Computed values

Mg4 O5 V1 [R-3m] / r2SCAN / magnetic moment: 0.0 μB/atom
K3 P5 Ru4 [C2/m] / r2SCAN+rVV10 / magnetic moment: 0.0 μB/atom
As5 Ga1 Si2 Zn2 [C2] / HSE06 / theoretical Eg (direct): 1.84 eV
Li4CdO3 [R-3m] / r2SCAN / magnetic moment: 0.0 μB/atom
Cu1 F6 Mn2 [P2_1/c] / r2SCAN+U / formation enthalpy: -2.6 eV atom⁻¹
Li2MnOS [I212121] / r2SCAN / magnetic moment: 0.0 μB/atom
Ca1 Co2 Mn1 O6 [Cmcm] / r2SCAN / formation enthalpy: -2.0 eV atom⁻¹
As2 Au2 Cs2 Zn1 [C2/m] / HSE06 / theoretical Eg (direct): 2.52 eV